First-principles data

[r2SCAN meta-GGA] hexagonal TaCoB₄ [P6/mmm]: absorptive part of the interband relative permittivity at 3 eV = 16, absorptive part of the interband relative permittivity at 5 eV = 9.8
[HSE06 hybrid DFT] triclinic C₁₀H₈AgCuN₅O₈ [P1̄]: maximum magnitude of the atomic-sphere moment μ(Cu) = 0.76 μB
[r2SCAN meta-GGA] cubic HfNi₄Cu [F4̄3m]: Hf 5d contribution to N(E_F) in states per eV per Hf atom = 0.24, Ni 3d contribution to N(E_F) in states per eV per Ni atom = 0.72, Cu 3d contribution to N(E_F) in states per eV per Cu atom = 0.056
[r2SCAN meta-GGA] AgCrSnSe2S2 [Imm2]: Bader partial charge averaged over Ag sites = 0.40 e, Bader partial charge averaged over Cr sites = 1.35 e, Bader partial charge averaged over Sn sites = 1.52 e, Bader partial charge averaged over Se sites = -0.73 e, Bader partial charge averaged over S sites = -0.91 e
[r2SCAN meta-GGA] hexagonal SrMgAg [P6̄2m]: Sr 4d contribution to N(E_F) in states per eV per Sr atom = 0.90, Ag 4d contribution to N(E_F) in states per eV per Ag atom = 0.032
[r²SCAN+rVV10 shifted to the HSE06 gap] C8H5CrNO3 [P21/c]: static refractive index n(0) = 1.94, high-frequency dielectric constant = 3.75, real refractive index (589 nm) = 2.02, zero-frequency electronic birefringence Δn(0) = 0.061, Δn(589 nm) = 0.095, Abbe number = 15
[r2SCAN meta-GGA] monoclinic Ba₂Ir₃SbO₁₂ [C2]: E_form = -1.52 eV/atom
[r²SCAN+U] orthorhombic CsFeF₃ [Cmmm]: E_form = -2.74 eV/atom